{"formula": "4H-silicon carbide", "case": "complex formed by a carbon interstitial and interstitial oxygen, energetically preferred configuration in each charge state", "xc": "DFT-r2SCAN", "remark": "not checked against measurements", "relaxation volume ΔV_rel of the 0 charge state [Å³]": 18.2, "strain derivative of the formation energy in charge state 0 under tensile biaxial strain in the (001) plane [meV/%]": -298, "rate of change of the formation energy with uniaxial-stress tensile strain along [100], q = 0, lowest value over orientations [meV/%]": -171, "strain sensitivity of the defect formation energy under [100] uniaxial tensile stress, signed maximum over orientations (q = 0) [meV/%]": -22}
{"formula": "monoclinic HfO2", "sg": "P21/c", "case": "Ti on Hf's site next to interstitial N, in its lowest form at each charge", "xc": "DFT-r2SCAN", "remark": "not checked against measurements", "relaxation volume in charge state -1 with the Fermi level at the valence band maximum [Å³]": 4.9, "Ω_rel for q = -1 with EF at the conduction-band minimum [Å³]": 4.0, "strain derivative of the defect formation energy, dE_f/dε, for biaxial tension in the (001) plane, q = -1, EF at the VBM [meV/%]": 76, "strain derivative of the defect formation energy under uniaxial tension along [100], charge state -1, Fermi level at the VBM [meV/%]": -57}
{"formula": "silicon-I", "case": "interstitial manganese, energetically preferred configuration in each charge state", "xc": "DD-r2SCAN", "relaxation volume in charge state +1 with the Fermi level at the valence band maximum [Å³]": 6.5, "Ω_rel for q = +1 with EF at the conduction-band minimum [Å³]": 3.7, "strain derivative of the defect formation energy, dE_f/dε, for biaxial tension in the (001) plane, q = +1, EF at the VBM [meV/%]": -51, "dE_f/dε for uniaxial stress ∥ [110] (ε > 0 in tension, q = +1, EF = E_VBM, min. over orientations) [meV/%]": -27, "max. dE_f/dε over orientations (uniaxial stress ∥ [110], tensile ε > 0, q = +1, EF = E_VBM) [meV/%]": -21}